| crystal | symmetry | method | formation energy [eV/atom] |
|---|---|---|---|
| lanthanum scandium vanadium oxide LaScV<sub>2</sub>O<sub>8</sub> | I-4m2 | r2SCAN | -3.19 |
| hexagonal CsIrS2 | #194 | HSE06 | -0.81 |
| magnesium nickel phosphide MgNiP | P4/nmm | r2SCAN | -0.64 |
| PtMo<sub>3</sub>S<sub>7</sub>Te | P3m1 | r2SCAN+rVV10 | -0.63 |
| silver titanium sulfide Ag<sub>4</sub>TiS<sub>4</sub> | I-42m | HSE06 | -0.60 |
| Sr-Zn-In-Al compound SrZnInAl<sub>2</sub> | Imm2 | r2SCAN | -0.33 |
| W-Nb-Mo-Al compound WNbMoAl | P4mm | HSE06 | -0.02 |
| cesium beryllium antimonide Cs<sub>4</sub>BeSb<sub>2</sub> | R-3m | HSE06 | -0.44 |